| Formula | Case | Functional | Remark | O 1s chemical shift in binding energy, referenced to the average of all O sites in the defect-free film [eV] |
|---|---|---|---|---|
| low-density non-crystalline InGaZnO4 (mass density 4.75 g/cm³) | O atom (neighbours Ga at 1.84 Å (which has 3 O), Zn at 1.84 Å (3 O), In at 2.07 Å (5 O); 2.57 Å from the defect) at an O vacancy holding one H (charge +1; as H on metal; the missing O was bonded to 1 Ga and 3 Zn; nearest metals Ga at 1.7 Å, Zn at 2.0 Å, Zn at 2.3 Å, Zn at 2.6 Å and Ga at 3.8 Å) | r2SCAN ΔSCF | not checked against measurements; a learned potential made the glass; without the cell's charged background, about 0.2 eV higher per unit of positive charge | 0.23 |